Simulation summary

CaBaSe₂ (R3̄m, rhombohedral); r²SCAN; calculated minimum direct band gap 2.833 eV
TlInSe2 (R3m); HSE06; calculated minimum direct band gap 1.175 eV; vs expt.: TlInSe2 (TlSe type, I4/mcm): smallest direct gap = 1.36 eV (single crystal, forbidden direct transition fit, optical absorption)
theta-Al₂O₃, uniaxial strain ε = -0.5% along [010]; r²SCAN; calculated minimum direct band gap 5.890 eV; vs expt.: unstrained Al2O3 (α, R-3c): band gap = 8.8 eV (300 K)
CaInAsO (P6₃mc, hexagonal); HSE06; calculated minimum direct band gap 1.587 eV; harmonic mean of the directional hole effective masses 0.238 mₑ
MgNbVO2F8 (Cm); DD-RSH-CAM; calculated minimum direct band gap 8.474 eV
wurtzite CdS; HSE06; calculated minimum direct band gap 2.226 eV; vs expt.: band gap = 2.4 eV (295 K)
1T-PtSe₂ (P3̄m1, trigonal), same cell size and shape as CrSe₂; HSE06; calculated minimum direct band gap 1.238 eV
Mg₄STe₃ (Cm, monoclinic), ε_biax = +1% in the (001) plane; PBEsol; calculated minimum direct band gap 1.813 eV
GaAl₄P₅ (I4̄, tetragonal), ε_biax = +1% in the (110) plane; DD-PBE0; calculated minimum direct band gap 2.684 eV
zinc-blende InP, under +3.6% shear between [110] and [001]; PBE0-1/3; calculated minimum direct band gap 2.388 eV; vs expt.: unstrained InP (sphalerite, F-43m): band gap = 1.35 eV (at Γ)
γ-Ge₃N₄ (Fd3̄m, cubic), uniaxial strain ε = -1% along [001]; PBEsol; calculated minimum direct band gap 2.036 eV
BaZrO3 (R-3c); evGW@r²SCAN; calculated minimum direct band gap 5.274 eV; vs expt.: BaZrO3 (cubic perovskite, Pm-3m): smallest direct gap = 5.3 eV (Gamma-Gamma)